DFT results

rutile tin dioxide in P42/mnm, cobalt incorporated on the tin sublattice (Co_Sn), charge +1, spin 1, about C2v symmetry, nucleus: Sn with 6 O at 2.03 to 2.28 Å, 3.92 Å from the atom with the most spin, mean of 2 alike; hybrid DFT (HSE06) (remark: the ground state is unsure; the isotropic part lacks core polarization); A(¹¹⁹Sn) principal value (smallest in magnitude) 32.7 MHz; A(¹¹⁹Sn) principal value (middle in magnitude) 34.9 MHz; tin-119 hyperfine tensor eigenvalue with the largest absolute value 41.0 MHz